Computed values

CdTe in R3m by PBE0-1/3 => bulk modulus 42 GPa; vs observed: CdTe (cubic ZnS type, F-43m): bulk modulus 42 GPa (mean cation polyhedral modulus, equals crystal's by symmetry)
YLaSi2O7 in No. 12, ordered, space group C2, 67% unlike pairs by AM05 (remark: doubtful: it includes the strain energy of another functional's geometry) => configurational energy relative to the ordered C2 structure containing 100% unlike pairs 1.298 meV atom⁻¹
Hg3Zn3S4Te2 in No. 156 by B3PW91 => theoretical E_g 0.25 eV
wolframite-type iron tungstate by DFT-PBEsol => theoretical E_g 0.00 eV
GaPtTi4 in No. 97, (110) biaxial strain, ε = +0.8% by MGGAC => density of states within about 0.2 eV of the Fermi energy 1.200 states/eV per atom
C42H24N16Se2 in No. 2 by DFT (LDA) => density of states within about 0.4 eV of the Fermi energy 0.078 states/eV per atom
Zn3GeS4 in No. 25 by N12 => formation enthalpy -0.51 eV atom⁻¹
GaCo6MgC2 in No. 225, FM ordering by DFT-PBEsol => formation enthalpy -0.16 eV atom⁻¹
La3Ru2Ge3 in C2/m, -2% biaxial strain in the (010) plane by r²SCAN+D3(BJ) => cell volume per atom 22.4 Å3/atom
AlGa5N3As3 in No. 156, (0001) biaxial strain, ε = -2.4% by DFT-r2SCAN => lattice strain perpendicular to the (0001) planes 1.264 %
SnCuPd2 in No. 225, under 4 GPa pressure by DFT (LDA) => density of states within about 0.2 eV of the Fermi energy 0.382 states/eV per atom, Fermi velocity averaged over the Fermi surface 9.165 10⁵ m/s
ordered LiTaSe1.5S0.5 in No. 156 by DFT-PBEsol => ε_s 15.4